First-principles data

- O vacancy in the interfacial region of orthorhombic HfO2(100) on amorphous SiO2, 0.7 Å into the orthorhombic HfO2 from interface 1, total charge +1, reaction: H in the O vacancy → the vacancy + H on a nearby anion: HSE06 (remark: one path at one site in one model; not checked against measurements) forward reaction barrier 3.10 eV, reverse activation energy 0.37 eV, ΔE_rxn 2.73 eV
- an O vacancy near the interface of HfO2/SiO2 on Si0.75Ge0.25(001) strained to Si, 0.7 Å into the amorphous SiO2 from interface 1, the upper (001) face of Si0.75Ge0.25 against SiO2, total charge 0, reaction: Si-Si + H2 → Si-H + H-Si: r²SCAN (remark: one path at one site in one model; the reactants have a lower arrangement; not checked against measurements) forward reaction barrier 1.12 eV, ΔE_rxn -1.23 eV
- near-interface Ga dangling bond with three N back-bonds at SiO2 on both polar faces of GaN, 0.7 Å into the GaN from interface 1, the Ga face, (0001), of GaN against SiO2, total charge 0, reaction: Ga• + H2 → Ga-H + H: RPBE (remark: one path at one site in one model; the released atom ends up bonded, not free; not checked against measurements) forward reaction barrier 0.90 eV, reverse activation energy 0.02 eV, ΔE_rxn 0.88 eV
- regular O atom near the interface of HfO2/SiO2 on Si(001), 1.0 Å into the amorphous SiO2 from interface 1, the upper (001) face of Si against SiO2, total charge +1, reaction: H in a bond of the channel → H on the interface's O: HSE06 (remark: one path at one site in one model; the reactants have a lower arrangement; not checked against measurements) forward reaction barrier 1.27 eV, ΔE_rxn 0.02 eV
- Si dangling bond backed by two O and one Si near the SiO2/Si(111) interface, 1.4 Å into the amorphous SiO2 from interface 1, total charge 0, reaction: Si• + H2 → Si-H + H: LC-ωPBE (remark: one path at one site in one model; the released atom ends up bonded, not free; an end point may not be fully relaxed; more than one step, with one saddle converged; the same calculation in HSE06 missed its lab check) forward reaction barrier 0.75 eV
- regular Ga–O bond near the interface between amorphous InGa3Zn2O8 and amorphous HfO2 on top of it, 1.6 Å into the amorphous InGa3Zn2O8 from interface 2, total charge 0, reaction: Ga-O + H2O → Ga-OH + H-O: RPBE (remark: one path at one site in one model; not checked against measurements) forward reaction barrier 2.55 eV, reverse activation energy 2.47 eV, ΔE_rxn 0.08 eV
- Si2N2O/Si(001) interface, Si dangling bond (backed by three Si, a centre of the Pb family) near the interface, 0.8 Å into the Si from interface 1, total charge 0, reaction: Si-H + H′2 → Si-H′ + HH′: r²SCAN (remark: one path at one site in one model; the same calculation in HSE06 missed its lab check) forward reaction barrier 2.38 eV, reverse activation energy 2.48 eV, ΔE_rxn -0.10 eV
- defect-free O site near the all-amorphous interface of SiO2 on InGaZnO4, atomistic model 2, 0.5 Å into the amorphous SiO2 from interface 2, total charge +1, reaction: O-H → H on another O, sought towards the channel's middle: r²SCAN (remark: one path at one site in one model; the start is hardly a minimum; not checked against measurements) forward reaction barrier 0.00 eV, ΔE_rxn -0.10 eV
- O vacancy in the vicinity of the a-InGaZnO4/a-Al2O3 interface, 5.1 Å into the amorphous Al2O3 from interface 1, total charge +2, reaction: H in the O vacancy + H on a nearby anion → the vacancy + H2: HSE06 (remark: one path at one site in one model; not checked against measurements) forward reaction barrier 1.75 eV, reverse activation energy 0.47 eV, ΔE_rxn 1.28 eV
- an O vacancy near the interface of amorphous HfO2 on monolayer MoS2, 6.1 Å into the amorphous HfO2 from interface 1, total charge +1, reaction: H in the O vacancy → the vacancy + H on a nearby anion: HSE06+D3(BJ) (remark: one path at one site in one model; not checked against measurements) forward reaction barrier 2.80 eV, reverse activation energy 0.29 eV, ΔE_rxn 2.51 eV
- regular Hf–O bond near the interface between amorphous In3GaZn2O8 and amorphous HfO2 on top of it, 1.7 Å into the amorphous HfO2 from interface 1, total charge 0, reaction: among the atoms of Hf-O + H2, a step that breaks Zn-O and H-H and forms In-H, Zn-O and O-H: HISS (remark: one path at one site in one model; a more direct path may be much lower; not checked against measurements) forward reaction barrier 0.44 eV, reverse activation energy 0.67 eV
- SiO2 on Si0.75Ge0.25(110) strained to the silicon lattice, Si dangling bond (backed by three Si, a centre of the Pb family) near the interface, 0.7 Å into the Si0.75Ge0.25 from interface 2, total charge +1, reaction: Si-H + H on an anion → bare Si + H2: HSE06 (remark: one path at one site in one model; the H2 is bound to the site; an end point may not be fully relaxed; this method missed its lab check) forward reaction barrier 0.53 eV, reverse activation energy 0.11 eV, ΔE_rxn 0.41 eV
- host O atom near the interface of a-Al2O3 on a-In3GaZn2O8, 3.2 Å into the amorphous Al2O3 from interface 2, total charge +1, reaction: O-H → H on another O, sought towards the channel's middle: r²SCAN (remark: one path at one site in one model; the bonds that change differ from those named; not checked against measurements) forward reaction barrier 1.01 eV
- O vacancy in the interfacial region of orthorhombic Hf0.5Zr0.5O2(100) on amorphous Al2O3, 0.0 Å into the amorphous Al2O3 from interface 1, total charge +1, reaction: H in the O vacancy → the vacancy + H on a nearby anion: HISS (remark: one path at one site in one model; not checked against measurements) forward reaction barrier 3.00 eV
- regular Al–O bond near the interface between amorphous Al2O3 and amorphous ZrO2 on top of it, 1.0 Å into the amorphous Al2O3 from interface 1, total charge 0, reaction: among the atoms of Al-O + HF, a step that breaks Zr-F, Zr-F, O-Al, O-H and Al-O and forms O-H, Al-F and Al-F: r2SCAN+rVV10 (remark: one path at one site in one model; a more direct path may be much lower; an end point may not be fully relaxed; not checked against measurements) forward reaction barrier 1.44 eV, reverse activation energy 1.59 eV
- near-interface C dangling bond with three Si neighbours in SiO2 on the polar 4H-SiC surfaces, 0.8 Å into the 4H-SiC from interface 2, the C face, (000-1), of 4H-SiC against SiO2, total charge 0, reaction: C• + H2 → C-H + H: r2SCAN+rVV10 (remark: one path at one site in one model; the same calculation in HSE06 missed its lab check) forward reaction barrier 0.15 eV